Computed values

α-cristobalite SiO2(101) with 4.9 single silanols per nm², etch step (*O)3SiBr + HF(g) + H2O(g) → (*O)2SiBrF + *OH + H2O(g) (HF breaking the Si-O back bond, with H2O as the proton's relay), 1.63 nm² cell by RPBE//r2SCAN+rVV10 (remark: not checked against measurements; a better way to the gas may need less) -> desorption energy of the gaseous product 0.34 eV
Si(111) with a monolayer of H (one on each outermost Si atom), etch step (*Si)3Si• + ClF3(g) → (*Si)3SiF + ClF2(g) (the dangling bond taking F from ClF3), 1.15 nm² cell by HSE06-D3(BJ)//r2SCAN+rVV10 (remark: not checked against measurements; includes a rearrangement after desorption; other bonds change too) -> desorption energy of the gaseous product -0.36 eV